First-principles data

Within r2SCAN, Ge<sub>2</sub>BiSbTe<sub>5</sub> in P3m1, trigonal (remark: doubtful: it includes the strain energy of another functional's geometry) is found to have an enthalpy of formation of -0.10 eV per atom.

Within rev-vdW-DF2, PbSb<sub>2</sub>S<sub>2</sub>Te<sub>2</sub> in R3m, rhombohedral is found to have an enthalpy of formation of -0.10 eV per atom.

LuInO<sub>3</sub> in P6<sub>3</sub>/mmc, hexagonal was studied in SevenNet-0 (machine-learned potential), where its enthalpy of formation equals -2.61 eV per atom.

Within vdW-DF-cx, CdMgSSe in P3m1 is found to have an enthalpy of formation of -1.04 eV per atom.

Within PBE+U, Cr6MoO12 in R-3 is found to have an enthalpy of formation of -2.16 eV per atom.

Within PBE+U, TlFeTiO4 in Pnma is found to have an enthalpy of formation of -2.24 eV per atom.

Within PBE+U, GdIn<sub>3</sub>Ga<sub>6</sub>Al in R-3c, rhombohedral is found to have an enthalpy of formation of -0.02 eV per atom.

Within PBEsol, Co<sub>15</sub>Al<sub>4</sub> in P4/mmm, tetragonal is found to have an enthalpy of formation of -0.04 eV per atom.

stannite Cu<sub>2</sub>HgSnS<sub>4</sub> was studied in PBEsol, where its enthalpy of formation equals -0.33 eV per atom.

Within optB86b-vdW, MoGeHf in I4mm, tetragonal is found to have an enthalpy of formation of -0.31 eV per atom.

Within AM05, PbSi6C4Ge3 in R3m is found to have an enthalpy of formation of 0.18 eV per atom.

GaInAsBi in R3m, rhombohedral was studied in PET-OMAD-S (machine-learned potential), where its enthalpy of formation equals -0.07 eV per atom.

Within PBEsol+D3(BJ), ordered CdS<sub>0.5</sub>Se<sub>0.5</sub> in P3m1, trigonal (remark: doubtful: it includes the strain energy of another functional's geometry) is found to have an enthalpy of formation of -0.53 eV per atom.

B<sub>4</sub>C<sub>2</sub>Sn in R3m, rhombohedral was studied in PET-OMAD-S (machine-learned potential) (remark: doubtful: it includes the strain energy of another functional's geometry), where its enthalpy of formation equals 0.74 eV per atom.

HfSeTe in P-6m2, hexagonal was studied in PBE (remark: doubtful: it includes the strain energy of another functional's geometry), where its enthalpy of formation equals -0.92 eV per atom.

Within PBEsol, Ir<sub>2</sub>Cu<sub>3</sub>Al<sub>3</sub> in C2/m, monoclinic is found to have an enthalpy of formation of -0.42 eV per atom.